When the reaction O-H* + Ru(dmbd)(CO)3 → O-Ru(CO)3(dmbd·H)* (Ru(dmbd)(CO)3 = tricarbonyl(2,3-dimethylbutadiene)ruthenium) on HfO2(-111) (monoclinic, hydroxylated, terminal OH 2.3/nm², bridging OH 2.3/nm²) (surface cell area 1.31 nm², p = 10 Pa) is calculated with transition-state theory on r²SCAN+rVV10 (remark: this method missed its lab check on sticking probabilities; a lower path may exist; the product can fall back, so it assumes a further step that takes 1 s; with estimated vibrations), the log10 of the net rate per site in s⁻¹ at 150 °C, ignoring competing reactions is -12.4, the log10 of the net rate per site in s⁻¹ at 250 °C, ignoring competing reactions is -11.9, the log10 of the net rate per site in s⁻¹ at 350 °C, ignoring competing reactions is -12.6 and the log10 of the net rate per site in s⁻¹ at 450 °C, ignoring competing reactions is -13.1.

When the reaction O-H* + SiH(NMe2)3 → O-SiH(NMe2)2* + HNMe2 (SiH(NMe2)3 = tris(dimethylamino)silane) at a full inhibitor layer of (dimethylamino)trimethylsilane (bound by SiMe3(NMe2) + H* → SiC3H9* + C2H7N; 0.7 per nm²) on SiOCH, modeled as methylated amorphous SiO2 with 2.8 Si-CH3 and 1.4 OH per nm² (surface cell area 1.45 nm², p = 10 Pa) is calculated with transition-state theory on ωB97M-V//r²SCAN+rVV10 (remark: not checked against measurements; one patch of a glass that a learned potential made; the slab may have a lower form; with estimated vibrations), the log10 of the net rate per site in s⁻¹ at 150 °C, ignoring competing reactions is -18.5, the log10 of the net rate per site in s⁻¹ at 250 °C, ignoring competing reactions is -15.5 and the log10 of the net rate per site in s⁻¹ at 350 °C, ignoring competing reactions is -13.6.

When the reaction 2 C2H5S* → C4H10S* + S* at a full inhibitor layer of ethanethiol (bound by EtSH → C2H5S* + ½ H2; 5.0 per nm²) on clean TiN(100) (1.78 nm² surface unit cell) is calculated with transition-state theory on optB88-vdW//r²SCAN+rVV10 (remark: r2SCAN+rVV10 missed its lab check on layers' densities and losses; other bonds change too; the loss may only thin the layer; the product can fall back, so it assumes a further step that takes 1 s; the products may lie far above their lowest places; with estimated vibrations), the log10 of the net rate per site in s⁻¹ at 150 °C, ignoring competing reactions is -2.8, the log10 of the net rate per site in s⁻¹ at 250 °C, ignoring competing reactions is -1.0, the log10 of the net rate per site in s⁻¹ at 350 °C, ignoring competing reactions is -0.9 and the log10 of the net rate per site in s⁻¹ at 450 °C, ignoring competing reactions is -0.8.

When the reaction [C4H9S]* + Ru(tmm)(CO)3 → [C4H9S]Ru(tmm)(CO)2* + CO (Ru(tmm)(CO)3 = tricarbonyl(trimethylenemethane)ruthenium) at a full inhibitor layer of butanethiol (bound by BuSH → C4H9S* + ½ H2; 6.1 per nm²) on clean Cu(111) surface (surface cell area 1.48 nm², p = 10 Pa) is calculated with transition-state theory on r²SCAN+rVV10 (remark: not checked against measurements; from a constrained structure, not a true saddle; the final products' energy is unknown; with estimated vibrations), the log10 of the net rate per site in s⁻¹ at 150 °C, ignoring competing reactions is -87.9, the log10 of the net rate per site in s⁻¹ at 250 °C, ignoring competing reactions is -71.3 and the log10 of the net rate per site in s⁻¹ at 350 °C, ignoring competing reactions is -60.0.

When the reaction Hf(OtBu)4 → Hf(OtBu)3* + OtBu* (Hf(OtBu)4 = tetrakis(tert-butoxo)hafnium) at a full inhibitor layer of butanethiol (bound by BuSH → C4H9S* + ½ H2; 6.1 per nm²), less one molecule per cell, on bare W(110) (1.48 nm² cell, gas at 10 Pa) is calculated with transition-state theory on optB88-vdW//r²SCAN+rVV10 (remark: not checked against measurements; a surface atom is drawn up, over an unknown barrier; from a constrained structure, not a true saddle; the final products' energy is unknown; the reference layer relaxed to a lower form; with estimated vibrations), the log10 of the net rate per site in s⁻¹ at 150 °C, ignoring competing reactions is -70.1, the log10 of the net rate per site in s⁻¹ at 250 °C, ignoring competing reactions is -58.1 and the log10 of the net rate per site in s⁻¹ at 350 °C, ignoring competing reactions is -49.9.

When the reaction [C4H9S]* + Ru(EtCp)2 → EtCp* + [C4H9S]Ru(EtCp) (Ru(EtCp)2 = bis(ethylcyclopentadienyl)ruthenium) at a full inhibitor layer of butanethiol (bound by BuSH → C4H9S* + ½ H2; 5.7 per nm²), less one molecule per cell, on Ru(0001), with a quarter layer of O in hcp hollows (2×2) (1.76 nm² cell, gas at 10 Pa) is calculated with transition-state theory on r²SCAN+rVV10 (remark: not checked against measurements; an inhibitor lifts off the surface, over an unknown barrier; from a constrained structure, not a true saddle; the final products' energy is unknown; the reference layer relaxed to a lower form; with estimated vibrations), the log10 of the net rate per site in s⁻¹ at 150 °C, ignoring competing reactions is -53.3, the log10 of the net rate per site in s⁻¹ at 250 °C, ignoring competing reactions is -43.2 and the log10 of the net rate per site in s⁻¹ at 350 °C, ignoring competing reactions is -36.3.